Computed values

K2CaHfSe4 (space group No. 10), Rb incorporated on the K sublattice (site 2 of 2), substitution level 1/8 by MACE-MPA-0 (machine-learned potential) => energy of substitution 0.26 eV
Ru4SbAs3S4 (space group P1) by r2SCAN meta-GGA => calculated E_gap 1.04 eV
In2Au2Sn (space group No. 164), Ga incorporated on the Au sublattice, substitution level 1/12 by DFT (PBEsol) => near-Fermi-level density of states (DOS, window half-width ≈ 0.4 eV) 0.410 states/eV per atom
barium zirconium oxide (BaZrO3) (space group No. 140), C incorporated on the O sublattice (6-fold site), 16.7% C doping by LMBJ => net spin magnetisation per cell 2 μB, maximum local spin moment 0.752 μB